| compound | symmetry | theory | result |
|---|---|---|---|
| SmPdGa | Pnma | r2SCAN meta-GGA | average Bader volume per Sm atom 18.9 Å^3; average Bader volume per Pd atom 23.5 Å^3; average Bader volume per Ga atom 18.5 Å^3 |
| Ca2PdPt4Ga3 | No. 115 | r2SCAN meta-GGA | average Bader volume per Ca atom 13.3 Å^3; average Bader volume per Pd atom 19.0 Å^3; average Bader volume per Pt atom 24.2 Å^3; average Bader volume per Ga atom 14.4 Å^3 |